Calculated properties

At the r²SCAN level, triclinic Pb7Ni8InI8O48 (P1) (remark: the magnetic order is undecided) shows a magnetic moment per atom of 0.10 μB per atom.